{"formula": "NTa", "sg": "P-6m2, no. 187", "case": "lanthanum diffusion via vacancies, substitutional on the Ta site, paired with a Ta vacancy, chemical potentials limited by the elemental phases or spontaneous vacancy formation, competing compounds neglected", "xc": "r2SCAN", "remark": "this method missed its lab check; may not be converged with the cell's size; a structure wasn't relaxed in its final electronic state; diffusion in real samples may be far faster", "Q with thermal equilibrium vacancies (Ta-rich limit) [eV]": 6.06, "Q with thermal equilibrium vacancies (N-rich limit) [eV]": 3.41}
{"formula": "OsAl", "sg": "Pm-3m", "case": "Na migration by the vacancy mechanism, on Os's site, paired with a vacancy of Os, rich limits set by the pure elements or spontaneous vacancies, ignoring other compounds", "xc": "optB86b-vdW on r2SCAN geometries", "remark": "the same calculation in r2SCAN missed its lab check; an upper bound; diffusion in real samples may be far faster", "Q with thermal equilibrium vacancies (Os-rich limit) [eV]": 3.86, "Q with thermal equilibrium vacancies (Al-rich limit) [eV]": 3.12}
{"formula": "HfN", "sg": "Fm-3m, no. 225", "case": "niobium diffusion via vacancies, substitutional on the Hf site, paired with a Hf vacancy, chemical potentials limited by the elemental phases or spontaneous vacancy formation, competing compounds neglected", "xc": "RPBE on r2SCAN geometries", "remark": "the same calculation in r2SCAN missed its lab check; diffusion in real samples may be far faster", "Q with thermal equilibrium vacancies (Hf-rich limit) [eV]": 5.02, "Q with thermal equilibrium vacancies (N-rich limit) [eV]": 4.26}
{"formula": "AlNTi2", "sg": "P63/mmc, no. 194", "case": "scandium diffusion via vacancies, on the Al sublattice, in a pair with one Al vacancy", "xc": "r2SCAN", "remark": "this method missed its lab check; an upper bound; diffusion in real samples may be far faster", "equilibrium-vacancy diffusion activation energy with μ_Al set to bulk Al [eV]": 4.11}
{"formula": "AlRh", "sg": "Pm-3m, no. 221", "case": "magnesium diffusion via vacancies, substitutional on the Al site, paired with an Al vacancy, chemical potentials limited by the elemental phases or spontaneous vacancy formation, competing compounds neglected", "xc": "PBEsol on r2SCAN geometries", "remark": "the same calculation in r2SCAN missed its lab check; diffusion in real samples may be far faster", "Q with thermal equilibrium vacancies (Rh-rich limit) [eV]": 2.26, "Q with thermal equilibrium vacancies (Al-rich limit) [eV]": 4.19}
{"formula": "Al3Ni2", "sg": "P-3m1, no. 164", "case": "zinc diffusion via vacancies, substitutional on the Al site, paired with an Al vacancy, chemical potentials limited by the elemental phases or spontaneous vacancy formation, competing compounds neglected", "xc": "optB86b-vdW on r2SCAN geometries", "remark": "the same calculation in r2SCAN missed its lab check; an upper bound; diffusion in real samples may be far faster", "Q with thermal equilibrium vacancies (Ni-rich limit) [eV]": 2.55, "Q with thermal equilibrium vacancies (Al-rich limit) [eV]": 3.58}
{"formula": "Ru2Al3", "sg": "I4/mmm", "case": "Cu migration by the vacancy mechanism, on Al's site, paired with a vacancy of Al, rich limits set by the pure elements or spontaneous vacancies, ignoring other compounds", "xc": "PBEsol on r2SCAN geometries", "remark": "the same calculation in r2SCAN missed its lab check; an upper bound; diffusion in real samples may be far faster", "Q with thermal equilibrium vacancies (Ru-rich limit) [eV]": 2.85, "Q with thermal equilibrium vacancies (Al-rich limit) [eV]": 3.97}
{"formula": "Al", "sg": "Fm-3m, no. 225", "case": "sodium diffusion via vacancies, on the Al sublattice, in a pair with one Al vacancy", "xc": "RPBE on r2SCAN geometries", "remark": "the same calculation in r2SCAN missed its lab check on differences between solutes", "activation energy of diffusion with equilibrium vacancies [eV]": 1.04, "activation energy of diffusion at a fixed vacancy concentration [eV]": 0.49}
{"formula": "N3Nb4", "sg": "I4/mmm, no. 139", "case": "cadmium diffusion via vacancies, substitutional on the Nb site, paired with a Nb vacancy, chemical potentials limited by the elemental phases or spontaneous vacancy formation, competing compounds neglected", "xc": "r2SCAN", "remark": "this method missed its lab check; diffusion in real samples may be far faster", "Q with thermal equilibrium vacancies (Nb-rich limit) [eV]": 5.01, "Q with thermal equilibrium vacancies (N-rich limit) [eV]": 3.38}
{"formula": "RuSi", "sg": "Pm-3m, no. 221", "case": "tin diffusion via vacancies, substitutional on the Si site, paired with a Si vacancy, chemical potentials limited by the elemental phases or spontaneous vacancy formation, competing compounds neglected", "xc": "optB86b-vdW on r2SCAN geometries", "remark": "the same calculation in r2SCAN missed its lab check; diffusion in real samples may be far faster", "Q with thermal equilibrium vacancies (Ru-rich limit) [eV]": 2.04, "Q with thermal equilibrium vacancies (Si-rich limit) [eV]": 2.64}
{"formula": "Si2W", "sg": "I4/mmm, no. 139", "case": "hafnium diffusion via vacancies, substitutional on the W site, paired with a W vacancy, chemical potentials limited by the elemental phases or spontaneous vacancy formation, competing compounds neglected", "xc": "optB86b-vdW on r2SCAN geometries", "remark": "the same calculation in r2SCAN missed its lab check; may not be converged with the cell's size; an upper bound; diffusion in real samples may be far faster", "Q with thermal equilibrium vacancies (W-rich limit) [eV]": 9.34, "Q with thermal equilibrium vacancies (Si-rich limit) [eV]": 8.42}
{"formula": "IrSi", "sg": "Pnma, no. 62", "case": "nickel diffusion via vacancies, Si sublattice, paired with V_Si, lattice parameters b < a < c, rich limits at the elemental references or the onset of spontaneous vacancy formation, other compounds not considered", "xc": "r2SCAN", "remark": "this method missed its lab check; an upper bound; diffusion in real samples may be far faster", "Q with thermal equilibrium vacancies (Ir-rich limit) [eV]": 2.49, "Q with thermal equilibrium vacancies (Si-rich limit) [eV]": 3.95}